DFT results

With HSE06 with spin–orbit coupling, we obtain for valence-band holes in Zn₃P₂S₈ in P4̄n2 a Seebeck coefficient at 300 K (doping 1e+18 per cm³) of 508 μV/K, a Seebeck coefficient at 300 K (doping 1e+19 per cm³) of 313 μV/K, a Seebeck coefficient at 300 K (doping 1e+20 per cm³) of 142 μV/K and a Seebeck coefficient at 300 K (doping 1e+21 per cm³) of 60 μV/K.
Calculations on Ca₂SnS₄ in Cmmm (at 300 kelvin) with r2SCAN+rVV10 yield a median free path (heat carriers) of 26 nm, a median speed (heat carriers) of 2.7 km/s and a median lifetime (heat carriers) of 10 ps.
With HSE06 hybrid DFT, we obtain for Sr₃FeRhO₆ in R3̄c an electronic permittivity of 4.50, a refractive index of 2.12, a birefringence of 0.345, a reflectance below the gap of 0.129 and an electronic polarisability of 18.8 Å³ per formula unit.
With r2SCAN+U, we obtain for Ni3PtO2(BO3)2 in C2/m a mean phonon frequency (Ni) of 224 cm-1, a mean phonon frequency (Pt) of 212 cm-1, a mean phonon frequency (B) of 881 cm-1 and a mean phonon frequency (O) of 528 cm-1.